Compound & System & Functional & Wiberg bond order between ruthenium and the coordinating nitrogen of the ligand & Lowest Wiberg index between ruthenium and an aqua ligand & Largest Wiberg index between ruthenium and any aqua ligand \\
\hline
aqueous species Ru(C$_{2}$H$_{3}$N)(H$_{2}$O)$_{5}$³⁺ & octahedral, doublet, ligand bound by 1 N; ligand, in any protonation state: acetonitrile & ωB97M-V/SMD//B3LYP-D4 with no outer waters & 0.47 & 0.31 & 0.42 \\